First-principles data

compound, symmetry, case, functional, DMFT-calculated reflectivity R at λ = 633 nm [%], DMFT absorption coefficient at 633 nm [per μm], photon energy at which an insulator's DMFT absorption coefficient reaches 5 μm⁻¹ [eV], solar absorptance αs of the 200 nm insulating film (DMFT) [%]
MnCrVO6, P42nm, "double counting: following, bands: r2scan, kelvin: 600, wavelength: 633", r2SCAN+DMFT at 600 K with no U on the anions, 30, 18.2, 1.3, 72
CoIr2SeS3, R-3m, "double counting: following, bands: r2scan, kelvin: 600, wavelength: 633", r2SCAN+DMFT at 600 K with no U on the anions, 36, 21.0, 1.1, 80
YTiO3, P21, "double counting: following, bands: r2scan, kelvin: 600, wavelength: 633", r2SCAN+DMFT at 600 K with no U on the anions, 41, 32.6, 0.8, 88
Ni5MnTi2O12, P1, "double counting: following, bands: r2scan, kelvin: 600, wavelength: 633", r2SCAN+DMFT at 600 K with no U on the anions, 19, 8.6, 1.1, 76